First-principles data

Task: estimate the r2SCAN result for ZrNaKF6 (space group P4/nmm).
Answer: volume 17 Å³/atom